Calculations on tetragonal Fe4 Pt1 (I4/m) with DFT (r2SCAN) yield an elastic shear modulus of 86 GPa and a tensile modulus of 224 GPa.

Calculations on orthorhombic C7 F2 O3 Sr2 (Amm2) with r2SCAN+rVV10 yield an elastic shear modulus of 40 GPa and a tensile modulus of 102 GPa.

Calculations on triclinic As1 K1 Mo1 O6 (P-1) with r2SCAN+rVV10 yield an elastic shear modulus of 23 GPa and a tensile modulus of 58 GPa.

With DFT (r2SCAN), we obtain for tetragonal Mg5 Pt4 Rh1 (P4/mmm) (non-spin-polarized) an elastic shear modulus of 55 GPa and a tensile modulus of 146 GPa.

With DFT (r2SCAN), we obtain for tetragonal B2 Ge1 Mo4 Tc1 (I4/mcm) an elastic shear modulus of 120 GPa and a tensile modulus of 315 GPa.

With DFT (r2SCAN), we obtain for tetragonal As2 Ni2 Sc1 (I4/mmm) an elastic shear modulus of 35 GPa and a tensile modulus of 95 GPa.

Calculations on tetragonal Au4 Cr1 (I4/m) with DFT (r2SCAN) yield an elastic shear modulus of 37 GPa and a tensile modulus of 103 GPa.

Calculations on tetragonal Ge1 Hg1 Rb2 Te4 (I-42m) with r2SCAN+rVV10 yield an elastic shear modulus of 11 GPa and a tensile modulus of 27 GPa.

With DFT (r2SCAN), we obtain for orthorhombic As3 Be2 Cs1 Ge1 (Ama2) an elastic shear modulus of 41 GPa and a tensile modulus of 100 GPa.

With r2SCAN+rVV10, we obtain for monoclinic Ac2 I3 O3 Y1 (P21/m) (non-spin-polarized) an elastic shear modulus of 22.1 GPa and a tensile modulus of 54 GPa.

With DFT (PBE), we obtain for orthorhombic Fe1 Ga2 Ni1 Zr2 (Pmn21) an elastic shear modulus of 42 GPa and a tensile modulus of 114 GPa.

With DFT (r2SCAN), we obtain for orthorhombic In1 Ir1 Sn1 (Fddd) an elastic shear modulus of 56 GPa and a tensile modulus of 147 GPa.